When rutile hafnium(IV) oxide (space group #136) is calculated with hybrid DFT (HSE06), the calculated Eg is 5.7 eV. In experiments on HfO2 (amorphous), the band gap is 5.7 eV (electron energy loss spectroscopy).